Compound & Space group & Functional & Result \\
\hline
Y2GeSb & Cmcm & DFT-r2SCAN & cell length a 4.357 Å; lattice parameter b 23.24 Å; lattice parameter c 4.177 Å; mass density 5.844 g cm⁻³; mean nearest-neighbour (NN) spacing 2.966 Å; shortest interatomic distance d_min 2.878 Å \\
calcium tin bromide (CaSn2Br6) & C2/m & rVV10 & cell length a 14.60 Å; lattice parameter b 4.310 Å; lattice parameter c 9.680 Å; mass density 4.157 g cm⁻³; mean nearest-neighbour (NN) spacing 2.947 Å; angle between the a and c axes of the conventional cell 96.93 deg \\